{"formula": "orthorhombic NbRuO4", "sg": "Cmmm", "case": "biaxially strained by +2.4% in the (100) plane, cell otherwise fixed", "xc": "LAK", "DOS within ~0.2 eV of E_F [states/eV per atom]": 0.318, "spin polarisation in the vicinity of the Fermi level [%]": -71.50, "maximum site-projected spin moment [μ_B]": 0.823}
{"formula": "hexagonal ordered Ta0.25Nb0.75C", "sg": "P-6m2", "xc": "GGA-PBEsol", "DOS within ~0.2 eV of E_F [states/eV per atom]": 0.484}
{"formula": "cubic AlZr3", "sg": "Pm-3m", "xc": "revPBE", "DOS within ~0.2 eV of E_F [states/eV per atom]": 0.721}
{"formula": "Li2GaBC2", "sg": "P-6m2", "xc": "GGA-PBEsol", "DOS within ~0.2 eV of E_F [states/eV per atom]": 0.109}